First-principles data

Crystal & Symmetry & Case & Functional & Remark & Result \\
\hline
rhombohedral Bi & R-3m & +1.5% uniaxial strain along [1-100] & DFT (r2SCAN) & doubtful & density of states N(E) averaged over approximately E$_{F}$ ± 0.2 eV 0.046 states/eV per atom \\
cubic Ag$_{3}$Ge & Pm$\bar{3}$m & - & BLYP & - & density of states N(E) averaged over approximately E$_{F}$ ± 0.2 eV 0.325 states/eV per atom; mean Fermi velocity ⟨v$_{F}$⟩ 10.20 10⁵ m/s \\